Simulation summary

1. bare Ru(0001), I atom (bonded to H, and to Ru of the surface) of intact adsorbed HI, coverage 0.99 per nm²: r2SCAN+rVV10 (remark: at best metastable, as a reacted form is lower) bond distance R(I–H) 1.65 Å, I–Ru(surf) bond length 2.67 Å, height relative to the topmost heavy atom of the surface before adsorption 2.7 Å